Crystal & Symmetry & Case & Method & Remark & Result & measured \\
\hline
ScAl2P6 & P6/mmm & - & DFT-PBEsol & - & 589 nm reflectivity 65.74 %; refractive index at 589 nm 3.685; k at 589 nm 4.590; refractive index at 193 nm 0.821; k at 193 nm 2.636 & - \\
AlAu3 & #139 & - & r²SCAN+rVV10 & - & 589 nm reflectivity 67.71 %; refractive index at 589 nm 1.921; k at 589 nm 3.907; refractive index at 193 nm 1.636; k at 193 nm 1.483 & - \\
CrHf6Sn2 & #189 & (10-10) biaxial strain, ε = +3.6% & r²SCAN+rVV10 & - & 589 nm reflectivity 49.33 %; refractive index at 589 nm 3.304; k at 589 nm 2.749; refractive index at 193 nm 1.675; k at 193 nm 2.143 & - \\
CaIrPd & #74 & at the lattice parameters of CaIrNi & DFT-PBEsol & - & 589 nm reflectivity 65.68 %; refractive index at 589 nm 2.519; k at 589 nm 4.120; refractive index at 193 nm 1.264; k at 193 nm 1.574 & - \\
Mo5V3 & #65 & - & v2-sregTM & - & 589 nm reflectivity 61.16 %; refractive index at 589 nm 3.734; k at 589 nm 4.006; refractive index at 193 nm 0.694; k at 193 nm 2.853 & - \\
K2PdSe2 & Cmc21 & - & DFT-HSE06 & doubtful & 589 nm reflectivity 20.93 %; k at 589 nm 0.000 & - \\
carbon dioxide (CO2) & #64 & - & M06-HF & - & 589 nm reflectivity 2.284 %; refractive index at 589 nm 1.356; k at 589 nm 0.000; refractive index at 193 nm 1.387; k at 193 nm 0.000 & CO2 (solid, Pa-3): refractive index = 1.41 (at 589 nm) \\
LaInO3 & Pm-3m & - & mBJ & - & 589 nm reflectivity 15.30 %; refractive index at 589 nm 2.283; k at 589 nm 0.069; refractive index at 193 nm 2.329; k at 193 nm 1.460 & - \\
AgBrMg2O6 & #146 & - & DFT-r2SCAN & doubtful: the cell's symmetry or starting geometry may have kept it from a lower structure & 589 nm reflectivity 28.46 %; k at 589 nm 1.292; refractive index at 193 nm 1.320; k at 193 nm 1.670 & - \\
Ta2Zn & Fmmm & +2% uniaxial strain along [010] & DFT-r2SCAN & - & 589 nm reflectivity 51.54 %; refractive index at 589 nm 2.966; k at 589 nm 2.958; refractive index at 193 nm 1.533; k at 193 nm 2.405 & - \\
Mo3Nb5 & #123 & at 5 GPa & DFT-PBEsol & - & 589 nm reflectivity 58.58 %; refractive index at 589 nm 3.286; k at 589 nm 3.656; refractive index at 193 nm 1.004; k at 193 nm 2.907 & - \\
AuMn3N & #115 & (110) biaxial strain, ε = -1.5% & DFT-PBEsol & - & 589 nm reflectivity 55.50 %; refractive index at 589 nm 3.457; k at 589 nm 3.348; refractive index at 193 nm 1.548; k at 193 nm 2.298 & - \\
tetragonal RuTa & - & (100) biaxial strain, ε = +1% & TM & - & 589 nm reflectivity 51.34 %; refractive index at 589 nm 4.241; k at 589 nm 2.719; refractive index at 193 nm 1.225; k at 193 nm 3.172 & - \\
S2SnTe2Ti & #164 & - & rev-vdW-DF2 & doubtful: it relaxed to a cell whose proportions differ from the given one's by over 8% & 589 nm reflectivity 43.93 %; refractive index at 589 nm 2.713; k at 589 nm 2.360; refractive index at 193 nm 0.710; k at 193 nm 1.946 & - \\